DFT results

Q: What does DFT (r2SCAN) give for Ga<sub>4</sub>Se<sub>4</sub>TeS (Imm2, no. 44) (superlattice, 1/1 stacking)?
A: The directional harmonic mean hole mass ⟨1/m<sub>h</sub>*⟩⁻¹ is 0.499 m0 and the median of the energy distribution of optical transitions is 5.597 eV.

Task: estimate the DFT (r2SCAN) result for Mg<sub>2</sub>SiGeO<sub>6</sub> (Amm2, no. 38) (superlattice, 2/2 stacking).
Answer: directional harmonic mean hole mass ⟨1/m<sub>h</sub>*⟩⁻¹ 2.014 m0

Task: estimate the mBJ result for CdZnK<sub>2</sub>F<sub>6</sub> (P4/mmm, no. 123) (superlattice, 1/1 stacking) (remark: doubtful).
Answer: directional harmonic mean hole mass ⟨1/m<sub>h</sub>*⟩⁻¹ 1.488 m0

Q: What does DFT (r2SCAN) give for MnRb<sub>2</sub>Br<sub>2</sub>Cl<sub>2</sub> (I4/mmm, no. 139) (superlattice, 1/1 stacking) (remark: not the ground state)?
A: The directional harmonic mean hole mass ⟨1/m<sub>h</sub>*⟩⁻¹ is 0.635 m0, the G<sub>H</sub> is 9.72 GPa, the Young's modulus E in the Hill approximation is 25.38 GPa, the C11 is 41.81 GPa, the C12 is 14.20 GPa and the C13 is 11.70 GPa.

Q: What does SCAN+rVV10 give for CsRbZn₂Sb₂ (P3̄m1)?
A: The directional harmonic mean hole mass ⟨1/m<sub>h</sub>*⟩⁻¹ is 0.073 m0.

Q: What does DFT (PBEsol) give for AlRbAsH (R3m, no. 160) (remark: doubtful)?
A: The directional harmonic mean hole mass ⟨1/m<sub>h</sub>*⟩⁻¹ is 0.523 m0.

Task: estimate the DFT (r2SCAN) result for In<sub>4</sub>P<sub>2</sub>AsSb (I-4, no. 82).
Answer: directional harmonic mean hole mass ⟨1/m<sub>h</sub>*⟩⁻¹ 0.086 m0

Q: What does DFT (r2SCAN) give for Ru<sub>3</sub>Nb<sub>2</sub>Ge<sub>2</sub> (R3m, no. 160) (remark: doubtful: the gap is so narrow that the bands may be inverted)?
A: The directional harmonic mean hole mass ⟨1/m<sub>h</sub>*⟩⁻¹ is 0.463 m0.

Task: estimate the r²SCAN-L result for AlReSi (P4/nmm, no. 129) (remark: doubtful).
Answer: directional harmonic mean hole mass ⟨1/m<sub>h</sub>*⟩⁻¹ 0.299 m0

Task: estimate the SCAN result for TiZrMg<sub>2</sub>O<sub>6</sub> (R3, no. 146) (superlattice, 1/1 stacking) (remark: doubtful).
Answer: directional harmonic mean hole mass ⟨1/m<sub>h</sub>*⟩⁻¹ 2.996 m0

Q: What does DFT (PBEsol) give for SnPb<sub>3</sub>Se<sub>2</sub>Te<sub>2</sub> (Cm, no. 8) (remark: doubtful: the gap is so narrow that the bands may be inverted)?
A: The directional harmonic mean hole mass ⟨1/m<sub>h</sub>*⟩⁻¹ is 0.082 m0.

Task: estimate the DFT (PBEsol) result for Ga<sub>4</sub>P<sub>2</sub>SbAs (Pm, no. 6) (superlattice, 2/2 stacking) (remark: doubtful: the gap is so narrow that the bands may be inverted).
Answer: directional harmonic mean hole mass ⟨1/m<sub>h</sub>*⟩⁻¹ 0.127 m0

Task: estimate the PBEsol+D3(BJ) result for PNBr<sub>2</sub> (Cmc2<sub>1</sub>, no. 36).
Answer: directional harmonic mean hole mass ⟨1/m<sub>h</sub>*⟩⁻¹ 2.142 m0

Task: estimate the hybrid DFT (HSE06) result for RbCsKCu3P2 (R-3m) (2 + 2 superlattice).
Answer: directional harmonic mean hole mass ⟨1/m<sub>h</sub>*⟩⁻¹ 1.018 m0

Task: estimate the MGGAC result for fergusonite YNbO4 (C2/c).
Answer: directional harmonic mean hole mass ⟨1/m<sub>h</sub>*⟩⁻¹ 1.805 m0

Q: What does DFT (r2SCAN) give for Pd<sub>2</sub>Lu<sub>2</sub>Li<sub>2</sub>SiGe (R3m, no. 160) (superlattice, 1/1 stacking)?
A: The directional harmonic mean hole mass ⟨1/m<sub>h</sub>*⟩⁻¹ is 0.210 m0.

Q: What does DFT (r2SCAN) give for AlInSe<sub>3</sub> (R3m, no. 160)?
A: The directional harmonic mean hole mass ⟨1/m<sub>h</sub>*⟩⁻¹ is 0.817 m0.

Q: What does r²SCAN+D4 give for NaCuBrI (P3m1) (remark: doubtful)?
A: The directional harmonic mean hole mass ⟨1/m<sub>h</sub>*⟩⁻¹ is 0.767 m0.

Task: estimate the DFT (PBEsol) result for CsGeClBr<sub>2</sub> (P4mm, no. 99).
Answer: directional harmonic mean hole mass ⟨1/m<sub>h</sub>*⟩⁻¹ 0.059 m0

Task: estimate the DFT (r2SCAN) result for V<sub>2</sub>GaInO<sub>8</sub> (P2, no. 3) (superlattice, 1/1 stacking).
Answer: directional harmonic mean hole mass ⟨1/m<sub>h</sub>*⟩⁻¹ 1.198 m0

Task: estimate the hybrid DFT (HSE06) result for AlAgS<sub>2</sub> (P3m1, no. 156).
Answer: directional harmonic mean hole mass ⟨1/m<sub>h</sub>*⟩⁻¹ 0.668 m0

Task: estimate the hybrid DFT (HSE06) result for rutile-type ZrO<sub>2</sub>.
Answer: directional harmonic mean hole mass ⟨1/m<sub>h</sub>*⟩⁻¹ 1.842 m0

Q: What does DFT (r2SCAN) give for ordered In₀.₇₅Ga₀.₂₅Te₀.₂₅Se₀.₂₅S₀.₅ (Pm) (superlattice with 1/1 periodicity)?
A: The directional harmonic mean hole mass ⟨1/m<sub>h</sub>*⟩⁻¹ is 0.471 m0.

Q: What does TASK give for SnSeS (I212121) (1 + 1 superlattice) (remark: doubtful)?
A: The directional harmonic mean hole mass ⟨1/m<sub>h</sub>*⟩⁻¹ is 0.832 m0.

Task: estimate the DFT (LDA) result for ZnCN<sub>2</sub> (R-3m, no. 166) (remark: doubtful).
Answer: directional harmonic mean hole mass ⟨1/m<sub>h</sub>*⟩⁻¹ 0.855 m0

Task: estimate the DFT (PBEsol) result for KRbH<sub>2</sub>S<sub>2</sub>O<sub>6</sub> (P1, no. 1) (superlattice, 1/1 stacking) (remark: doubtful).
Answer: directional harmonic mean hole mass ⟨1/m<sub>h</sub>*⟩⁻¹ 4.549 m0

Q: What does DFT (r2SCAN) give for BiSbO<sub>4</sub> (I4<sub>1</sub>/a, no. 88)?
A: The directional harmonic mean hole mass ⟨1/m<sub>h</sub>*⟩⁻¹ is 1.444 m0.

Q: What does BEEF-vdW give for CuCaBaLiO<sub>4</sub> (Pmm2, no. 25) (superlattice, 2/2 stacking)?
A: The directional harmonic mean hole mass ⟨1/m<sub>h</sub>*⟩⁻¹ is 1.150 m0.

Task: estimate the hybrid DFT (HSE06) result for B2SbP (Pmc21).
Answer: directional harmonic mean hole mass ⟨1/m<sub>h</sub>*⟩⁻¹ 0.316 m0

Q: What does DFT (r2SCAN) give for NbGaSr<sub>2</sub>O<sub>6</sub> (Fm-3m, no. 225) (remark: doubtful)?
A: The directional harmonic mean hole mass ⟨1/m<sub>h</sub>*⟩⁻¹ is 1.215 m0.

Q: What does WC give for TiS<sub>2</sub> (I-42d, no. 122) (remark: doubtful)?
A: The directional harmonic mean hole mass ⟨1/m<sub>h</sub>*⟩⁻¹ is 2.536 m0.

Task: estimate the DFT (r2SCAN) result for AuCuBa<sub>4</sub>As<sub>2</sub> (P4/nmm, no. 129) (superlattice, 2/2 stacking).
Answer: directional harmonic mean hole mass ⟨1/m<sub>h</sub>*⟩⁻¹ 0.364 m0